HfZr4C4 (space group C2/m), spin-orbit: if heavy by the Boltzmann equation for a metal (r2SCAN, scaled by Ziman's formula, with PBEsol's spin-orbit correction) => phonon-limited resistivity at 77 K by Ziman's formula in r2SCAN, with any correction for spin-orbit coupling 1.61 μΩ cm
CuGa2Te4 (copper gallium telluride) (space group I-42m, #121) by the Boltzmann equation for a metal (r2SCAN, scaled by Ziman's formula, with PBEsol's spin-orbit correction) => phonon-limited resistivity at 77 K by Ziman's formula in r2SCAN, with any correction for spin-orbit coupling 11.51 μΩ cm
Zr2PbC MAX phase by the Boltzmann equation for a metal (r2SCAN, scaled by Ziman's formula, with PBEsol's spin-orbit correction) => phonon-limited resistivity at 77 K by Ziman's formula in r2SCAN, with any correction for spin-orbit coupling 3.42 μΩ cm
Zr-In-Bi compound Zr10In3Bi3 (space group P-62m, #189) by the Boltzmann equation for a metal (r2SCAN, scaled by Ziman's formula, with PBEsol's spin-orbit correction) => phonon-limited resistivity at 77 K by Ziman's formula in r2SCAN, with any correction for spin-orbit coupling 16.40 μΩ cm